{"compound": "TiTa2Si6", "space_group": "C222, #21", "method": "PBEsol", "V/N [Å³ per atom]": 14.2}
{"compound": "Ba3Hf2SnO9", "space_group": "P4/mmm, #123", "method": "AM05", "calculated lowest direct band-gap energy E_dir [eV]": 2.957}
{"compound": "lutetium scandate (LuScO3)", "space_group": "I4/mcm, #140", "method": "r2SCAN", "enthalpy of formation [eV atom⁻¹]": -3.55}
{"compound": "ordered Zr0.25Ti0.75O2", "space_group": "Cm, #8", "system": "at 5 GPa", "method": "PBEsol", "calculated lowest direct band-gap energy E_dir [eV]": 2.999}
{"compound": "W3MoO12", "space_group": "Cm", "system": "-1.2% uniaxial strain along [100]", "method": "PBEsol", "calculated electronic band gap [eV]": 0.98}
{"compound": "Sr2RuSnO6", "space_group": "C2/m, #12", "system": "under uniaxial strain of -0.5% in the [100] direction", "method": "PBE", "total magnetic moment per atom [Bohr magnetons per atom]": 0.20}
{"compound": "Ru4PbSi3", "space_group": "R3, #146", "method": "PET-OMAD-S (machine-learned potential)", "incompressibility [GPa]": 180}
{"compound": "Cr4GaSe8", "space_group": "F-43m, #216", "method": "SevenNet-l3i5 (machine-learned potential)", "incompressibility [GPa]": 48}
{"compound": "AgMnO2", "space_group": "R-3m, #166", "method": "PBEsol", "density [g cm⁻³]": 7.217, "average nearest-neighbor distance ⟨d_NN⟩ [Å]": 1.998, "lattice parameter a [Å]": 2.829, "lattice parameter c [Å]": 19.40, "avg. NN distance at the Mn site (6 neighbors) [Å]": 1.928}
{"compound": "ordered Ge0.4Si0.6", "space_group": "R3m, #160", "system": "(0001)-plane biaxial strain: +3%, cell clamped out of plane", "method": "GFN1-xTB (tight binding)", "reciprocal of the direction-averaged inverse hole effective mass [m_0]": 0.269, "strain-induced change in total energy [meV atom⁻¹]": 21.57, "average of the two in-plane principal stresses (tension taken as positive) [GPa]": 4.539}
{"compound": "In2ScAlN4", "space_group": "Pm", "method": "PET-OMat-S (machine-learned potential)", "lowest Γ-point phonon frequency excluding acoustic modes (imaginary reported as negative) [cm^-1]": 96.26}
{"compound": "perovskite YGaO3", "space_group": "Pnma, #62", "method": "PBEsol", "V/N [Å³ per atom]": 10.9}